Q: What does DFT (r2SCAN) give for In₂B₂N₃As (Pmm2, No. 25)?
A: The lowest optical phonon at the zone centre (negative if imaginary) is -326.4 cm⁻¹.

Task: estimate the DFT-PBEsol result for LuWN₃ (P2₁/m, No. 11).
Answer: volume 14.6 Å³/atom

Task: estimate the DFT-PBEsol result for ordered CsRbAuAs₀.₅P₀.₅ (Pm, No. 6) (remark: doubtful).
Answer: static dielectric constant 14.0

Task: estimate the DFT-PBEsol result for RbAgO2 (Pmmm) (on the lattice of KAgO2).
Answer: lowest optical phonon at the zone centre (negative if imaginary) 93.96 cm⁻¹

Task: estimate the DFT (LDA) result for Pd₂AuAl (P4/mmm, No. 123).
Answer: lowest optical phonon at the zone centre (negative if imaginary) 95.45 cm⁻¹

Task: estimate the HISS result for Zr₄AgGa (I422, No. 97).
Answer: density of states within about 0.2 eV of the Fermi level 0.710 states/eV per atom

Task: estimate the PBEsol+DMFT result for CoPd₂Ni (P4/mmm, No. 123).
Answer: largest lasting moment of a d shell in the paramagnet 1.838 μB and largest instantaneous moment of a d shell 1.971 μB

Task: estimate the hybrid DFT (HSE06) result for CdV₂Te₄ (C2/m, No. 12).
Answer: net magnetic moment 0.58 μB/atom

Task: estimate the PET-OMat-S+D3(BJ) (machine-learned potential) result for ordered Mg₀.₅Cd₀.₂₅Zn₀.₂₅O (P4̄m2, No. 115).
Answer: volume 13.0 Å³/atom

Q: What does DFT (LDA) give for MgSnSe2 (R-3m)?
A: The calculated band gap is 0.26 eV.

Task: estimate the DFT (r2SCAN) result for Mg₅ZnO₆ (P2/m, No. 10).
Answer: mean lattice thermal conductivity at 300 K 17.72 W/(m K) and mean lattice thermal conductivity at 300 K with a single isotope of each element 18.64 W/(m K)

Task: estimate the DFT-PBEsol result for Ta₃MoSnP₃ (Amm2, No. 38) (remark: without LO-TO splitting).
Answer: highest zone-center phonon frequency 381 cm-1

Task: estimate the DFT-PBEsol result for Ca₂MgSe₃ (Immm, No. 71).
Answer: formation energy -1.76 eV/atom

Task: estimate the DFT-PBEsol result for Sr₂ZrPbO₆ (P2₁/c, No. 14) (remark: doubtful).
Answer: hole mass (harmonic mean over directions) 1.242 m_e

Q: What does DFT (r2SCAN) give for SnSb₂O₆ (C2/c, No. 15)?
A: The volume is 12.8 Å³/atom.

Q: What does PET-OMat-S (machine-learned potential) give for W₂Ru₂CN (Pm, No. 6) (remark: without LO-TO splitting)?
A: The highest zone-center phonon frequency is 605 cm-1.

Q: What does DFT-PBEsol give for ZnPt2In (Pmm2) (-0.5% biaxial strain in the (010) plane)?
A: The volume is 15.7 Å³/atom.

Q: What does DFT (r2SCAN) give for Ca₂LaTaSe₆ (R3̄, No. 148)?
A: The hole mass (harmonic mean over directions) is 0.348 m_e.

Task: estimate the DFT (r2SCAN) result for ordered In₀.₆Al₀.₄P₀.₆As₀.₄ (Imm2, No. 44) (+2% (001) biaxial strain).
Answer: energy relative to the unstrained cell 6.042 meV/atom and mean in-plane stress, positive in tension 1.936 GPa

Q: What does HSE06+D3(BJ) give for ordered GeS₀.₅Te₀.₅Se (Cm, No. 8)?
A: The calculated band gap is 1.18 eV.

Task: estimate the DFT (r2SCAN) result for NbRu₂Cu (Fm3̄m, No. 225).
Answer: density of states within about 0.2 eV of the Fermi level 1.147 states/eV per atom, mean Fermi velocity 3.251 10⁵ m/s, Drude plasma energy (mean over directions) 5.474 eV and resistivity times mean free path, ρλ (mean over directions) 6.953 10⁻¹⁶ Ω m²

Task: estimate the PET-OMat-S (machine-learned potential) result for CdBeZn₂S₄ (R3m, No. 160) (remark: without LO-TO splitting).
Answer: highest zone-center phonon frequency 584 cm-1

Task: estimate the rVV10 result for Zr₄N₄At₃Br (Fmm2, No. 42) (remark: without LO-TO splitting).
Answer: highest zone-center phonon frequency 724 cm-1

Q: What does DFT-PBEsol give for delta-caesium lead iodide (Pnma, No. 62)?
A: The mean electronic relative permittivity is 5.010 and the long-wavelength refractive index (mean over directions) is 2.238.
Experimentally, CsPbI3 (phase not stated) has a refractive index of 2.46 (at 435 nm).

Q: What does r2SCAN-L give for Y3Pt2Zn (P4/mmm)?
A: The density of states within about 0.2 eV of the Fermi level is 0.591 states/eV per atom.

Task: estimate the r2SCAN+rVV10+SOC result for Si₄CGe₃ (P4̄m2, No. 115).
Answer: formation energy 0.23 eV/atom

Task: estimate the DFT-PBEsol result for Cd₆S₅Se (C222, No. 21).
Answer: mean electron effective mass 0.10 m_e

Q: What does r2SCAN+SOC give for CsLiZnF6 (P312) (+3% shear strain between [11-20] and [1-100])?
A: The density of states within about 0.2 eV of the Fermi level is 1.104 states/eV per atom, the energy relative to the unstrained cell is 0.364 meV/atom and the shear stress is 0.255 GPa.

Task: estimate the rVV10 result for Cd₂Al₂Se₅ (P3̄m1, No. 164).
Answer: volume 25.5 Å³/atom

Task: estimate the DFT (r2SCAN) result for Cu3MoAs2 (P-4m2).
Answer: formation energy 0.01 eV/atom

Q: What does DFT-PBEsol give for CoPdNi4 (F-43m)?
A: The bulk modulus is 211 GPa.

Task: estimate the DFT-PBEsol result for TiWCN (I4₁md, No. 109).
Answer: bulk modulus 329 GPa